Crystal	Theory	Shortest interatomic distance to Ag at the equilibrium adsorption site (lowest in energy) [Å]	zad − z_top(clean) at the lowest-energy site [Å]	net Bader charge at the lowest-energy adsorption site [e]	Size of the adatom's Hirshfeld spin moment at its lowest-energy binding site [μB]
a single Ce adatom on Ag(111)	r2SCAN+rVV10	2.94	2.30	1.34	1.73